First-principles data

- Hf₃MgPt₂ (Pmc2₁, No. 26): MACE-MPA-0 (machine-learned potential) (remark: without LO-TO splitting) top optical phonon 248 cm⁻¹